Simulation summary

scalar-relativistic PBE0 gives an isolated Al⁰–As⁰ atom pair (head-on approach along the lowest potential curve found, at the stated c.m. energy) (remark: not checked against measurements) a distance of closest approach (at 1 eV) of 1.765 Å, a distance of closest approach (at 3 eV) of 1.657 Å, a distance of closest approach (at 10 eV) of 1.457 Å, a distance of closest approach (at 30 eV) of 1.206 Å, a distance of closest approach (at 100 eV) of 0.913 Å and a distance of closest approach (at 300 eV) of 0.692 Å.
B2GP-PLYP-D3(BJ)//ωB97X-D3(BJ) predicts that the gas-phase dissociative ionization e⁻ + Si(CH2Ph)Cl3 → Si(CH2Ph)Cl2⁺ (rearranged) + Cl + 2 e⁻ (remark: not checked against measurements) has a thermochemical threshold energy at 0 K of 11.48 eV.